According to ωB97M-V//ωB97X-D3(BJ), the gas-phase dissociative electron attachment e⁻ + SOF4 → SOF3⁻ + F (remark: not checked against measurements) has a thermochemical threshold energy at 0 K of -0.65 eV.
At the transition-state theory on ωB97M-V//r2SCAN+rVV10 level, bis(dimethylamino)dimethylsilane adsorbed on amorphous WO₃ surface bearing 4.1 OH groups per square nanometer, a model of the native oxide on W metal (1.46 nm² slab cell, gas phase at 10 Pa) (remark: not checked against measurements; one patch of a glass that a learned potential made) shows a log10 of the equilibrium fractional coverage by the intact molecule, ignoring reactions (250 °C) of -6.2.
At the scalar-relativistic r2SCAN level, an isolated pair of neutral Kr and Sb atoms (lowest electronic state found, spin-unrestricted) shows a net number of unpaired spins (0.7 Å apart) of 3, a net number of unpaired spins (0.8 Å apart) of 1, a net number of unpaired spins (0.9 Å apart) of 1, a net number of unpaired spins (1 Å apart) of 1, a net number of unpaired spins (1.1 Å apart) of 1 and a net number of unpaired spins (1.2 Å apart) of 1.
According to rev-vdW-DF2//r2SCAN+rVV10, the etch step (*O)3Hf(OH) + HCl(g) → (*O)3HfCl + H2O(g) (HCl replacing OH; Hf in place of the reacting Si atom) on OH-terminated SiO₂(101) (α-cristobalite, single silanols, 4.9 OH nm⁻²) (1.63 nm² surface cell) (remark: not checked against measurements; a lower adsorbed state, with the proton already passed, may exist) has an adsorption energy before reaction (negative if bound) of -0.49 eV.
According to LC-ωPBE-D3(BJ)/SMD//B3LYP-D4, the aqueous-phase reaction H₂O + Si(CH₃)₃(OSi(OH)₃) → Si(OH)(CH₃)₃ + Si(OH)₄ (1 molar in pure water, molecules treated as undissociated, explicit solvent omitted) (remark: checked against only a few measurements) has a Gibbs energy of reaction at 25 °C of 8.5 kJ/mol.
According to r2SCAN-D4/SMD//B3LYP-D4, oxidation by aqueous H₂O₂ of the Si–H bond in SiGe modeled as a Si(GeH₃)₂(OH)–H cluster (3 extra explicit H2O, [etchant] = 1 M, multistep oxidation, not the lowest path found) (remark: this method missed its lab check) has a Gibbs energy barrier at 25 °C (largest rise from the reactants or any minimum reached first) of 72.7 kJ/mol.
According to ωB97M-V//ωB97X-D3(BJ), the gas-phase dissociation Nb(NtBu)(NEt2) → Nb(NtBu) + NEt2 (remark: not checked against measurements; a ground state's spin is unsure) has a bond dissociation energy at 0 K of 3.31 eV.
At the scalar-relativistic LDA level, an isolated neutral Xe–Os atom pair (lowest electronic state found, head-on collision, vs. center-of-mass energy) (remark: not checked against measurements; lacks spin-orbit coupling, which matters here) shows a distance of closest approach (at 1 eV) of 2.164 Å, a distance of closest approach (at 3 eV) of 2.015 Å, a distance of closest approach (at 10 eV) of 1.792 Å, a distance of closest approach (at 30 eV) of 1.549 Å and a distance of closest approach (at 100 eV) of 1.272 Å.